Computed values

In2Mg15La2 in R-3m
functional: r2SCAN
interband ε2 at 3 eV: 11
interband ε2 at 5 eV: 1.9

Al4Pd4La3 in Immm
functional: r2SCAN
interband ε2 at 0.5 eV: 57
interband ε2 at 0.75 eV: 40
interband ε2 at 1 eV: 34
interband ε2 at 1.25 eV: 29
interband ε2 at 1.5 eV: 27
interband ε2 at 2 eV: 17